DFT results

alpha-PbO (P4/nmm), +1% uniaxial strain parallel to [110]
functional: r²SCAN+rVV10
elastic strain energy: 0.774 meV atom⁻¹
uniaxial stress (tension positive): 1.238 GPa

Ta3Pb4NaO12 (Im-3m)
functional: vdW-DF2
directional harmonic mean hole mass ⟨1/mh*⟩⁻¹: 0.645 m₀

CrCsTe2 (R3m), at 0.5 GPa
functional: MGGAC
largest local spin magnetic moment μ_spin: 3.292 μ_B

InMn4Zr (F-43m), noncollinear tetrahedral spin configuration
functional: LDA
remark: doubtful
V/N: 13 Å3/atom

SnInAg (C2/m), +2% uniaxial strain parallel to [001]
functional: r²SCAN
lattice constant a: 7.838 Å
lattice parameter b: 4.508 Å
unit cell dimension c: 8.879 Å
crystal density: 7.595 g/cc
mean nearest-neighbour distance: 2.833 Å
d_min(Ag–first shell): 2.799 Å

Na4HClBr2 (P2/m)
functional: r²SCAN
directional harmonic mean hole mass ⟨1/mh*⟩⁻¹: 2.307 m₀

Fe3Ag2Ge (R-3m)
functional: GGA-PBEsol
remark: not the ground state
total magnetic moment per atom: 1.2 Bohr magnetons per atom

TiBaP2 (R-3m), lattice parameters set to BaHfP2 values
functional: PET-OMat-S (machine-learned potential)
G_Hill: 34.07 GPa
isotropic Young's modulus in the Voigt–Reuss–Hill (VRH) scheme: 83.75 GPa
C11: 89.44 GPa
C12: 27.28 GPa
C13: 30.99 GPa
C33: 109.0 GPa